DFT results

cubic ScSn3Si4 (Pm-3m) | r2SCAN | mean atomic volume 22.0 Å3/atom